Within HSE06-D3(BJ)//r2SCAN+rVV10, the reaction O-H* + AlMe2(OiPr) → O-AlMe2* + iPrOH (AlMe2(OiPr) = isopropoxodimethylaluminium) at a full inhibitor layer of (dimethylamino)trimethylsilane (bound by SiMe3(NMe2) + H* → SiC3H9* + C2H7N; 2.8 per nm²), less one molecule per cell, on non-crystalline SiO2 with 4.1 surface OH groups per square nanometer (1.45 nm² cell) (remark: not checked against measurements; from a constrained structure, not a true saddle; one patch of a glass that a learned potential made; the slab has a lower form; the true top may be higher) is found to have a transition-state energy (relative to the separated reactants) of -0.73 eV and an activation barrier (from the adsorbed state) of 0.38 eV. Within HSE06-D3(BJ)//r2SCAN+rVV10, the reaction [C2H5O]* + HfCl4 → Cl* + [C2H5O]HfCl3 at a full inhibitor layer of ethanol (bound by EtOH + OH* → C2H5O* + H2O; 5.4 per nm²), less one molecule per cell, on non-crystalline Al2O3 with 7.2 surface OH groups per square nanometer (1.11 nm² cell) (remark: not checked against measurements; from a constrained structure, not a true saddle; one patch of a glass that a learned potential made; the products lie above the transition state; the slab has a lower form) is found to have a transition-state energy (relative to the separated reactants) of -0.46 eV.